| crystal | system | method | remark | result |
|---|---|---|---|---|
| pristine AlN(10-10) | Si atom (in Cl3Si; bonded to 3 Cl, and to N of the surface) of the adsorbed product of the step Si2Cl6 → SiCl3* + SiCl3* (SiCl3 = trichlorosilyl), surface coverage 1.08 nm⁻² | PBEsol ΔSCF on r2SCAN+rVV10 geometries | its lab check passed, but had no case like this; the product may have lower forms | core-level Si 2p3/2 binding energy (from the vacuum level of the adsorbate-free surface, calibrated to one measured line) 108.14 eV |
| clean β-Si3N4(0001) slab | surface Si atom (bonded to 3 N, and to F of the adsorbate; 0.4 Å below the adsorbate-free surface's top heavy atom; one of 2 alike) beside intact adsorbed SiF4, surface coverage 0.67 nm⁻² | HSE06 ΔSCF on r2SCAN+rVV10 geometries | its lab check passed, but had no case like this; the surface is metastable, as it has a lower form; partly dissociated, with a bond stretched by over 18%; at best metastable, as a reacted form is lower | core-level Si 2p3/2 binding energy (from the vacuum level of the adsorbate-free surface, calibrated to one measured line) 107.80 eV; core-level Si 2p3/2 binding-energy shift (relative to the substrate's own line) 0.99 eV |